Computed values

CaCo2O6 [P-31m] was studied in PBEsol, where its B0 equals 120 GPa.